Compound  Symmetry  Case  Method  Remark  Result
KAuCl₂  P6₃/mmc, no. 194  Te-for-Cl substitution, 1 in 16  rMGGAC  -  total spin moment m$_s$ of the cell 0.958 Bohr magnetons; maximum spin magnetic moment on a single atom 0.421 Bohr magnetons
tetragonal Y$_2$Sc$_5$InN$_8$  P4/mmm  neutral vacancy on the Sc sublattice (VSc) (site 1 of 2), simulation box of 32 atoms  LDA  doubtful: the moment doesn't fit the electron count, so bands are partly filled on this k-mesh  total spin moment m$_s$ of the cell 0.573 Bohr magnetons; maximum spin magnetic moment on a single atom 0.070 Bohr magnetons
monoclinic SrInClBr$_2$  P2$_1$/m  neutral vacancy on the Cl sublattice (VCl), simulation box of 30 atoms  HLE16  -  total spin moment m$_s$ of the cell 1.001 Bohr magnetons
tetragonal Na$_4$NpO$_5$  I4/m  F incorporated on the O sublattice (FO) (6-fold site), 1/15 substitution  PBEsol+U  -  total spin moment m$_s$ of the cell 4 Bohr magnetons; maximum spin magnetic moment on a single atom 1.938 Bohr magnetons
cubic Tl$_3$NbS$_4$  I-43m  Hg incorporated on the Tl sublattice (HgTl), 8.33% Hg-doped  TASK  -  total spin moment m$_s$ of the cell 0.991 Bohr magnetons; maximum spin magnetic moment on a single atom 0.354 Bohr magnetons
InGaSe2  P-6m2  Sn substituting for Ga (next to 1 In and 3 Se), 1 in 12  GAM  doubtful  total spin moment m$_s$ of the cell 0.334 Bohr magnetons; maximum spin magnetic moment on a single atom 0.058 Bohr magnetons
wolframite indium tantalate  -  La incorporated on the Ta sublattice (LaTa), 1/4 substitution  r²SCAN  -  total spin moment m$_s$ of the cell 2 Bohr magnetons; maximum spin magnetic moment on a single atom 0.372 Bohr magnetons
tetragonal LiOH (lithium hydroxide)  P4/nmm  neutral vacancy on the H sublattice (VH), simulation box of 24 atoms  r2SCAN+D3(BJ)  -  total spin moment m$_s$ of the cell 1 Bohr magnetons; maximum spin magnetic moment on a single atom 0.804 Bohr magnetons
trigonal Na$_2$TiF$_6$ (sodium hexafluorotitanate)  P-31m  neutral vacancy on the Na sublattice (VNa), simulation box of 27 atoms  LDA+U  -  total spin moment m$_s$ of the cell 1 Bohr magnetons; maximum spin magnetic moment on a single atom 0.162 Bohr magnetons
tetragonal GeS$_2$ (germanium disulfide)  P4$_2$/nmc  C incorporated on the S sublattice (CS), 1/16 substitution  r2SCAN+D3(BJ)  -  total spin moment m$_s$ of the cell 1.999 Bohr magnetons
orthorhombic Sr$_2$CdO$_3$  Immm  neutral vacancy on the Sr sublattice (VSr), simulation box of 30 atoms  SOGGA  -  total spin moment m$_s$ of the cell 2 Bohr magnetons; maximum spin magnetic moment on a single atom 0.201 Bohr magnetons
monoclinic V$_5$S$_8$ (pentavanadium octasulfide)  C2/m  Mo incorporated on the vanadium sublattice ($\mathrm{Mo_{V}}$) (site 2 of 3), 1/10 substitution  r2SCAN+D3(BJ)  doubtful: the cells may be in different spin or electronic states, so their differences needn't come from the stated change  total spin moment m$_s$ of the cell 13 Bohr magnetons
rhombohedral LaBiAl$_2$O$_6$  R3  Ti incorporated on the Bi sublattice (TiBi), 1/4 substitution  r²SCAN  -  total spin moment m$_s$ of the cell 1 Bohr magnetons; maximum spin magnetic moment on a single atom 0.806 Bohr magnetons
monoclinic Ga$_2$Al$_6$As$_5$Sb$_3$  Cm  neutral vacancy on the As sublattice (VAs) (site 3 of 5), simulation box of 32 atoms  MS0  doubtful  total spin moment m$_s$ of the cell 0.318 Bohr magnetons; maximum spin magnetic moment on a single atom 0.054 Bohr magnetons
orthorhombic Sr$_2$OI$_2$  Ibam  S incorporated on the I sublattice (SI), 1/12 substitution  PBEsol  -  total spin moment m$_s$ of the cell 1 Bohr magnetons; maximum spin magnetic moment on a single atom 0.554 Bohr magnetons
monoclinic Ag$_2$Cr$_3$TaS$_8$  P2/m  neutral vacancy on the Cr sublattice (VCr) (site 1 of 2), simulation box of 28 atoms  PBEsol  not the ground state  total spin moment m$_s$ of the cell 12 Bohr magnetons; maximum spin magnetic moment on a single atom 2.507 Bohr magnetons